Calculated properties

## gas-phase oxidative addition Rh(MeCp) + PH3 → RhH(MeCp)(PH2)
collision theory for hard spheres 5 Å across results
remark: not checked against measurements; no saddle was found, and the real rate may be far lower; needs a change of spin, so may be far slower; may be far slower at low pressure
upper bound on log10(k∞/cm³ molecule⁻¹ s⁻¹) on the singlet surface at 100 °C: -9.4
upper bound on log10(k∞/cm³ molecule⁻¹ s⁻¹) on the singlet surface at 200 °C: -9.3
upper bound on log10(k∞/cm³ molecule⁻¹ s⁻¹) on the singlet surface at 300 °C: -9.3
upper bound on log10(k∞/cm³ molecule⁻¹ s⁻¹) on the singlet surface at 400 °C: -9.3

## gas-phase conversion of ScCl3 to ScBrCl2 via protonolysis by HBr with release of HCl
collision-limit rate theory on ωB97M-V//ωB97X-D3(BJ) results
remark: this method missed its lab check on rates; no saddle was found, and the real rate may be far lower
log10 of an upper limit on the rate constant (cm³ molecule⁻¹ s⁻¹) at 100 °C in the high-pressure limit: -9.6
log10 of an upper limit on the rate constant (cm³ molecule⁻¹ s⁻¹) at 200 °C in the high-pressure limit: -9.6
log10 of an upper limit on the rate constant (cm³ molecule⁻¹ s⁻¹) at 300 °C in the high-pressure limit: -9.6
log10 of an upper limit on the rate constant (cm³ molecule⁻¹ s⁻¹) at 400 °C in the high-pressure limit: -9.5

## the gas-phase abstraction SiH(CH3)3 + F → SiH(CH2)(CH3)2 + HF
collision theory for hard spheres 5 Å across results
remark: not checked against measurements; no saddle was found, and the real rate may be far lower
log10 of an upper limit on the rate constant (cm³ molecule⁻¹ s⁻¹) at 100 °C in the high-pressure limit: -9.2
log10 of an upper limit on the rate constant (cm³ molecule⁻¹ s⁻¹) at 200 °C in the high-pressure limit: -9.2
log10 of an upper limit on the rate constant (cm³ molecule⁻¹ s⁻¹) at 300 °C in the high-pressure limit: -9.2
log10 of an upper limit on the rate constant (cm³ molecule⁻¹ s⁻¹) at 400 °C in the high-pressure limit: -9.1

## ligand-exchange pathway from GaH2(CH3) + BH3 to GaH3 + BH2CH3 in the gas phase
collision-limit rate theory on PW6B95-D3(BJ)//ωB97X-D3(BJ) results
remark: not checked against measurements; no saddle was found, and the real rate may be far lower; the pair may be trapped as a complex
log10 of an upper limit on the rate constant (cm³ molecule⁻¹ s⁻¹) at 100 °C in the high-pressure limit: -9.2
log10 of an upper limit on the rate constant (cm³ molecule⁻¹ s⁻¹) at 200 °C in the high-pressure limit: -9.1
log10 of an upper limit on the rate constant (cm³ molecule⁻¹ s⁻¹) at 300 °C in the high-pressure limit: -9.1
log10 of an upper limit on the rate constant (cm³ molecule⁻¹ s⁻¹) at 400 °C in the high-pressure limit: -9.1

## gas-phase reaction NiCl2 + CH3CH(CH3)OH → Ni(CH3CH(CH3)O)Cl + HCl
collision-limit rate theory on ωB97M-V//ωB97X-D3(BJ) results
remark: this method missed its lab check on rates; no saddle was found, and the real rate may be far lower
log10 of an upper limit on the rate constant (cm³ molecule⁻¹ s⁻¹) at 100 °C in the high-pressure limit: -16.8
log10 of an upper limit on the rate constant (cm³ molecule⁻¹ s⁻¹) at 200 °C in the high-pressure limit: -15.2
log10 of an upper limit on the rate constant (cm³ molecule⁻¹ s⁻¹) at 300 °C in the high-pressure limit: -14.2
log10 of an upper limit on the rate constant (cm³ molecule⁻¹ s⁻¹) at 400 °C in the high-pressure limit: -13.4

## ligand-exchange pathway from TaH3(CH3O)2 + BH3 to TaH4(CH3O) + BH2OCH3 in the gas phase
collision-limit rate theory on ωB97M-V//ωB97X-D3(BJ) results
remark: not checked against measurements; no saddle was found, and the real rate may be far lower; the pair may be trapped as a complex
log10 of an upper limit on the rate constant (cm³ molecule⁻¹ s⁻¹) at 100 °C in the high-pressure limit: -15.9
log10 of an upper limit on the rate constant (cm³ molecule⁻¹ s⁻¹) at 200 °C in the high-pressure limit: -14.2
log10 of an upper limit on the rate constant (cm³ molecule⁻¹ s⁻¹) at 300 °C in the high-pressure limit: -13.1
log10 of an upper limit on the rate constant (cm³ molecule⁻¹ s⁻¹) at 400 °C in the high-pressure limit: -12.3

## gas-phase reaction Hf(N(CH3)2)3Cp + cyclo[NHSiH2NHSiH2] → Hf(NHSiH2NHSiH2N(CH3)2)(N(CH3)2)2Cp, second reactant: a molecular model of a silazane ring of two Si; surface modeled: silicon nitride
collision theory for hard spheres 5 Å across results
remark: not checked against measurements; no saddle was found, and the real rate may be far lower; one step's saddle wasn't found in DFT
log10 of an upper limit on the rate constant (cm³ molecule⁻¹ s⁻¹) at 100 °C in the high-pressure limit: -9.6
log10 of an upper limit on the rate constant (cm³ molecule⁻¹ s⁻¹) at 200 °C in the high-pressure limit: -9.5
log10 of an upper limit on the rate constant (cm³ molecule⁻¹ s⁻¹) at 300 °C in the high-pressure limit: -9.5
log10 of an upper limit on the rate constant (cm³ molecule⁻¹ s⁻¹) at 400 °C in the high-pressure limit: -9.5

## gas-phase reaction SnCl2 + (CH3)3CNH2 → Sn((CH3)3CNH)Cl + HCl
collision-limit rate theory on PW6B95-D3(BJ)//ωB97X-D3(BJ) results
remark: the same calculation in ωB97M-V missed its lab check on rates; no saddle was found, and the real rate may be far lower
log10 of an upper limit on the rate constant (cm³ molecule⁻¹ s⁻¹) at 100 °C in the high-pressure limit: -21.7
log10 of an upper limit on the rate constant (cm³ molecule⁻¹ s⁻¹) at 200 °C in the high-pressure limit: -19.5
log10 of an upper limit on the rate constant (cm³ molecule⁻¹ s⁻¹) at 300 °C in the high-pressure limit: -18.0
log10 of an upper limit on the rate constant (cm³ molecule⁻¹ s⁻¹) at 400 °C in the high-pressure limit: -17.0

## the gas-phase ligand exchange MoHF5 + AlH3 → MoH2F4 + AlH2F
collision theory for hard spheres 5 Å across results
remark: not checked against measurements; no saddle was found, and the real rate may be far lower; the pair may lose H2 instead
log10 of an upper limit on the rate constant (cm³ molecule⁻¹ s⁻¹) at 100 °C in the high-pressure limit: -9.4
log10 of an upper limit on the rate constant (cm³ molecule⁻¹ s⁻¹) at 200 °C in the high-pressure limit: -9.3
log10 of an upper limit on the rate constant (cm³ molecule⁻¹ s⁻¹) at 300 °C in the high-pressure limit: -9.3
log10 of an upper limit on the rate constant (cm³ molecule⁻¹ s⁻¹) at 400 °C in the high-pressure limit: -9.2

## gas-phase reaction of CuI with (CH3)2NNH2 giving Cu(CH3N(CH3)NH) and HI
collision-limit rate theory on PBE0-D3(BJ)//ωB97X-D3(BJ) results
remark: the same calculation in ωB97M-V missed its lab check on rates; no saddle was found, and the real rate may be far lower; the pair may be trapped as a complex
log10 of an upper limit on the rate constant (cm³ molecule⁻¹ s⁻¹) at 100 °C in the high-pressure limit: -31.4
log10 of an upper limit on the rate constant (cm³ molecule⁻¹ s⁻¹) at 200 °C in the high-pressure limit: -26.9
log10 of an upper limit on the rate constant (cm³ molecule⁻¹ s⁻¹) at 300 °C in the high-pressure limit: -23.9
log10 of an upper limit on the rate constant (cm³ molecule⁻¹ s⁻¹) at 400 °C in the high-pressure limit: -21.8

## ligand-exchange pathway from RuHCl(CO)3 + BH3 to RuH2(CO)3 + BH2Cl in the gas phase
collision-limit rate theory on CCSD(T)//ωB97X-D3(BJ) results
remark: not checked against measurements; no saddle was found, and the real rate may be far lower; the pair may be trapped as a complex
log10 of an upper limit on the rate constant (cm³ molecule⁻¹ s⁻¹) at 100 °C in the high-pressure limit: -9.3
log10 of an upper limit on the rate constant (cm³ molecule⁻¹ s⁻¹) at 200 °C in the high-pressure limit: -9.2
log10 of an upper limit on the rate constant (cm³ molecule⁻¹ s⁻¹) at 300 °C in the high-pressure limit: -9.2
log10 of an upper limit on the rate constant (cm³ molecule⁻¹ s⁻¹) at 400 °C in the high-pressure limit: -9.1

## gas-phase insertion Mo((CH3)3CN)2Cl2 + SiF2 → Mo((CH3)3CN)2(SiClF2)Cl
collision theory for hard spheres 5 Å across results
remark: not checked against measurements; no saddle was found, and the real rate may be far lower; may be far slower at low pressure
log10 of an upper limit on the rate constant (cm³ molecule⁻¹ s⁻¹) at 100 °C in the high-pressure limit: -9.5
log10 of an upper limit on the rate constant (cm³ molecule⁻¹ s⁻¹) at 200 °C in the high-pressure limit: -9.5
log10 of an upper limit on the rate constant (cm³ molecule⁻¹ s⁻¹) at 300 °C in the high-pressure limit: -9.4
log10 of an upper limit on the rate constant (cm³ molecule⁻¹ s⁻¹) at 400 °C in the high-pressure limit: -9.4

## formation of Ta(SiCl3)(CH3)3Cl from Ta(CH3)3Cl2 and SiCl2 via gas-phase insertion
collision-limit rate theory on PBE0-D3(BJ)//ωB97X-D3(BJ) results
remark: the same calculation in ωB97M-V missed its lab check on rates; no saddle was found, and the real rate may be far lower; may be far slower at low pressure
log10 of an upper limit on the rate constant (cm³ molecule⁻¹ s⁻¹) at 100 °C in the high-pressure limit: -9.6
log10 of an upper limit on the rate constant (cm³ molecule⁻¹ s⁻¹) at 200 °C in the high-pressure limit: -9.5
log10 of an upper limit on the rate constant (cm³ molecule⁻¹ s⁻¹) at 300 °C in the high-pressure limit: -9.5
log10 of an upper limit on the rate constant (cm³ molecule⁻¹ s⁻¹) at 400 °C in the high-pressure limit: -9.5

## the gas-phase abstraction TiI4 + GeH3 → TiI3 + GeH3I
collision theory for hard spheres 5 Å across results
remark: not checked against measurements; no saddle was found, and the real rate may be far lower
log10 of an upper limit on the rate constant (cm³ molecule⁻¹ s⁻¹) at 100 °C in the high-pressure limit: -9.6
log10 of an upper limit on the rate constant (cm³ molecule⁻¹ s⁻¹) at 200 °C in the high-pressure limit: -9.5
log10 of an upper limit on the rate constant (cm³ molecule⁻¹ s⁻¹) at 300 °C in the high-pressure limit: -9.5
log10 of an upper limit on the rate constant (cm³ molecule⁻¹ s⁻¹) at 400 °C in the high-pressure limit: -9.4